DFT results

We ran PBE0 on Hg₂Cd₂SSeTe₂ [No. 35] (remark: doubtful: it includes the strain energy of another functional's geometry) and found that its mixing energy relative to Cd₄SSeTe₂ and Hg₄SSeTe₂ in the P4̄2m structure is 4.626 meV atom⁻¹.